Calculated properties

r²SCAN+rVV10 run on initially bare rutile GeO2(110), after replacing 5.6 O per nm² by S, cell area 1.07 nm² (remark: a rebuilt layer, which a real surface needn't reach; from a provisional projection; sensitive to the slab's thickness) finished: arithmetic mean of the S-Ge ICOHP over added S atoms bonded to 2 Ge = -6.15 eV, average S–Ge ICOBI of added S atoms coordinated to 2 Ge = 0.87